At the r²SCAN level, As in place of Si at the interface of NiSi(010) on Si(001) (0.84×10¹⁴ per cm²) (remark: a nearly equal site gives another shift; an idealized interface; this method failed its lab check) shows a segregation energy (from the interior of Si) of -0.57 eV, a segregation energy (from the interior of NiSi) of -0.85 eV and a shift of the electron barrier (doped less clean) of -0.09 eV. At the r2SCAN+rVV10 level, C2/m As2Te3(001) on I41/amd GdVO4(100) shows a work of separation of 0.30 J/m², a shortest distance across of 2.84 Å and an interface dipole of -0.18 eV. According to r²SCAN, Si→In substitution at the NiSi(100)/Si(111) junction interface (areal density 1.3 × 10¹⁴ cm⁻²) (remark: the contact is strongly strained; the reference site may not be converged; an idealized interface; this method failed its lab check) has a segregation energy (from the interior of Si) of -1.17 eV, a segregation energy (from the interior of NiSi) of -0.80 eV and a partition energy (inside NiSi less inside Si) of -0.37 eV. According to r²SCAN, the amorphous Hf0.8B0.2O1.16N0.5–GaN interface (remark: a learned potential made the glass) has an insulator density of 8.394 g/cm³ and an insulator's optical permittivity of 4.642. At the r2SCAN+rVV10 level, a film of cubic ZnS(110) on CuAlSe2(110) shows a valence offset (film less substrate) of -1.28 eV. According to r2SCAN+rVV10, a PdS2/MoSe2 heterobilayer has a binding energy of 16.58 meV/Å², a spacing of 3.285 Å and an interface dipole of -0.029 eV. According to dielectric-dependent PBE0, the amorphous Ta0.7Al0.3O2.2–GaN interface (remark: a learned potential made the glass) has a calculated insulator gap of 6.084 eV. According to dielectric-dependent PBE0, the amorphous Lu0.7Zr0.3O1.65–4H-SiC interface (remark: a learned potential made the glass) has a calculated insulator gap of 5.822 eV. At the r2SCAN+rVV10 with HSE06 band edges level, P4/nmm BaHBr(001) on I-42d AgGaTe2(110) shows a valence offset (film less substrate) of -1.30 eV and a conduction offset (film less substrate) of 1.72 eV. At the r2SCAN+rVV10 level, a ZrS(001)/BaTiF6(10-10) stack shows a shortest distance across of 2.22 Å and an interface dipole of -1.11 eV. According to r2SCAN+rVV10, a CdP2(100)/GaP(110) stack has a work of separation of 1.04 J/m², a shortest distance across of 2.43 Å and an interface dipole of -0.82 eV. At the HSE06 with spin–orbit coupling level, AlAs1−xSbx (x = 0.875)/InxGa1−xAs (x = 0.8125), coherently strained to (001)-oriented InAs shows an electron barrier from the first layer into the second of -1.327 eV, a hole barrier from the first layer into the second of 0.093 eV, a calculated first layer's gap of 1.497 eV and a calculated second layer's gap of 0.262 eV.